According to r²SCAN+rVV10, Al(110) slab, initially bare, with H surface coverage of 1.1 atoms per square nanometre (0.90 nm² cell) (remark: from a provisional projection) has an average back-bond ICOHP to Al before surface modification (bonds that stay intact, surface Al that receives 1 added H) of -2.21 eV and a mean ICOHP of the intact Al–Al back bonds after modification, for surface Al bonded to 1 added H of -1.91 eV.
At the B2GP-PLYP-D3(BJ)//ωB97X-D3(BJ) level, the gas-phase electron-impact dissociative ionization RhOBr<sub>2</sub> + e⁻ → O⁺ + RhBr<sub>2</sub> + 2e⁻ (remark: not checked against measurements) shows a 0 K thermochemical limit for the reaction of 17.86 eV.